Simulation summary

perovskite-type SrTiO3 in which calcium replaces 4 of the strontium atoms in 8 formula units, one quasi-random cell, (001) film clamped to the lattice of SrMoO3, space group Pm
functional: PBEsol
remark: not checked against measurements; for one orientation of the dopants
lowest optical phonon frequency ω(Γ) for the 40-atom cell with no LO-TO correction: 48 cm^-1
highest zone-centre optical phonon frequency in the 40-atom cell without LO-TO splitting: 803 cm^-1

CoCl2 adsorbed on Co(0001)
functional: detailed balance with unit sticking on r2SCAN+rVV10//rev-vdW-DF2
remark: the same calculation in rev-vdW-DF2 missed its lab check on binding energies
base-10 logarithm of the desorption rate constant in s⁻¹ at 200 °C: -15.4
base-10 logarithm of the desorption rate constant in s⁻¹ at 300 °C: -9.8
base-10 logarithm of the desorption rate constant in s⁻¹ at 400 °C: -5.9

clean W(110), Ta atom (in Cl4Ta; bonded to 4 Cl, and to 4 W of the surface) of reacted TaCl5 (split into Cl4Ta (on W) and Cl (on W)), at a coverage of 0.88/nm²
functional: r2SCAN ΔSCF on r2SCAN+rVV10 geometries
remark: not checked against measurements; other products may be lower; less sure for a transition metal in a compound
XPS chemical shift of Ta 4f7/2 vs. Ta bonded to 5 Cl in TaCl5(g) (adsorbate-free surface work function added): -5.23 eV
Ta 4f7/2 binding-energy shift excluding final-state relaxation, with the pre-adsorption surface work function added (reference: Ta bonded to 5 Cl in gas-phase TaCl5): -2.16 eV
screening contribution to the Ta 4f7/2 binding energy shift with respect to Ta bound to 5 Cl in gaseous TaCl5, with the work function of the adsorbate-free surface added: -3.07 eV

amorphous SiO2 with 4.1 OH per nm², AlCl3 adsorbed, 1.45 nm² cell
functional: r2SCAN+rVV10
remark: one patch of a glass that a learned potential made; the reference surface relaxed to a lower form; the slab has a lower form
minimum interatomic distance between Al of the adsorbed molecule and O of the substrate surface: 1.85 angstrom
minimum interatomic distance between Cl of the adsorbed molecule and H of the substrate surface: 2.28 angstrom
max. Δd/d_0 of the molecule's Al-Cl bonds on adsorption: 4 %
net Bader charge on the adsorbed molecule: 0.02 e

the gas-phase dissociation SnMe3(SMe) → SnMe3 + SMe
functional: r2SCAN-D4//ωB97X-D3(BJ)
remark: not checked against measurements
D_0: 2.93 eV

H-transfer step from adsorbed C2H2 to the Mo(321) surface, C2H2* → CHC* + H*
functional: optB88-vdW//rev-vdW-DF2
remark: the same calculation in rev-vdW-DF2 missed its lab check
forward barrier E_a,fwd, referenced to the adsorbed reactant: 0.79 eV
transition-state energy relative to the gas-phase reactant: -2.88 eV

amorphous InGaZnO_x (In/Ga/Zn molar ratio 3/1/1), O atom (bonded to 2 In and 1 Ga; 2.94 Å from the defect) at an O vacancy (charge +2; the missing O was bonded to 4 In; nearest metals In at 2.4 Å, Ga at 2.4 Å, In at 2.6 Å, In at 2.7 Å and In at 2.7 Å)
functional: r2SCAN
remark: not checked against measurements; a learned potential made the glass; the structure isn't a minimum in HSE06; without the cell's charged background, about 0.2 eV higher per unit of positive charge; with the core hole its sign may differ
O 1s binding energy shift without final-state effects, relative to the O average in the defect-free film: -0.01 eV
change in the atom's initial-state O 1s binding energy on introducing the defect: 0.14 eV

gas-phase dissociative attachment (e + HfF3(NH2) → NH2 + HfF3⁻)
functional: PBE0-D3(BJ)//ωB97X-D3(BJ)
remark: not checked against measurements
thermochemical threshold E_th(0 K): 3.39 eV

formation of NHN* and H* from NH2N* on the Mo/N-terminated β-Mo2N(001) slab
functional: harmonic transition-state theory on r2SCAN+rVV10//rev-vdW-DF2
remark: the same calculation in rev-vdW-DF2 missed its lab check on barriers
decadic logarithm of the forward rate coefficient in s⁻¹ at 200 °C: 5.9
decadic logarithm of the forward rate coefficient in s⁻¹ at 300 °C: 7.1
decadic logarithm of the forward rate coefficient in s⁻¹ at 400 °C: 8.0
log10 of the reverse rate coefficient in s⁻¹ per surface site at 300 °C, for unit coverages of the reacting species: -0.6

anatase TiO2 in I41/amd, N on O's site next to N on O's site, in its lowest form at each charge
functional: DD-r2SCAN
remark: not checked against measurements
lowest eigenvalue of the elastic dipole tensor in charge state +4, with the Fermi level at the VBM (positive for lattice expansion): 19.2 eV
intermediate principal value of the elastic dipole tensor (positive = expansive) for charge state +4, Fermi level at the VBM: 22.4 eV
largest principal elastic dipole component, q = +4, Fermi level referenced to and set at the VBM (positive sign for lattice dilation): 27.4 eV

low-density non-crystalline InGaZnO4 (mass density 5.24 g/cm³), O atom (bonded to 3 In; 3.76 Å from the defect) at an O vacancy (charge +2; the missing O was bonded to 1 In, 1 Ga and 1 Zn; nearest metals In at 2.5 Å, Zn at 2.7 Å, Ga at 2.8 Å, Zn at 3.0 Å and In at 3.1 Å)
functional: r2SCAN
remark: not checked against measurements; a learned potential made the glass; without the cell's charged background, about 0.2 eV higher per unit of positive charge; with the core hole its sign may differ
O 1s binding energy shift without final-state effects, relative to the O average in the defect-free film: -0.65 eV
change in the atom's initial-state O 1s binding energy on introducing the defect: 0.10 eV

Pd(111) slab with a single I-for-Pd substitution at 2.3 Å depth
functional: BEEF-vdW on rescaled rev-vdW-DF2 geometries
remark: the same calculation in rev-vdW-DF2 missed its lab check on pure metals
E_sub (I from HI(g) − ½H2(g), Pd to Pd(s)): 0.21 eV
energy change on moving the impurity to this site from an equivalent site 4.5 Å below the surface: -0.07 eV

third transition state in the aqueous oxidation of the Ge-Sn bond of GeF3-SnH3 (a cluster model of GeSn) by H2O2, 3 further explicit waters, etchant at 1 mol/L, multistep oxidation; at this point: Sn-O forms, Ge-Sn breaks and Ge-O breaks
functional: ωB97M-V/SMD//B3LYP-D4
Wiberg index of the scissile Ge–Sn bond to the leaving group: 0.46
intrinsic atomic orbital (IAO) charge on the Ge center: 1.16 e
intrinsic atomic orbital (IAO) charge of the departing tin: 0.93 e

Zn/Ti co-substituted wurtzite AlN with cation-site fractions of 16.7% Zn and 16.7% Ti, (0001)-oriented film at +3% biaxial strain, single Al32Zn8Ti8N48 special quasirandom structure, monodomain
functional: r2SCAN+rVV10
remark: not checked against measurements
stiffness matrix element C11: 302 GPa
stiffness matrix element C12: 113 GPa
stiffness matrix element C13: 116 GPa
stiffness matrix element C33: 208 GPa
stiffness matrix element C44: 109 GPa

Zn/Hf co-substituted wurtzite Al0.67Sc0.33N with cation-site fractions of 8.33% Zn and 8.33% Hf, unstressed single-domain crystal, disorder represented by a single Al24Sc16Hf4Zn4N48 quasirandom cell
functional: LDA
remark: the same calculation in r2SCAN+rVV10 missed its lab check; uncertain, as one strain is very soft; functionals disagree widely
piezoelectric coefficient d33: 214.4 pm/V

gaseous IO⁺, triplet, cation of: iodine monoxide
functional: B2GP-PLYP-D3(BJ)//ωB97X-D3(BJ)
remark: the singlet is spin-contaminated, so the true gap is probably about twice this
electronic energy of the singlet state with respect to the triplet state: 0.28 eV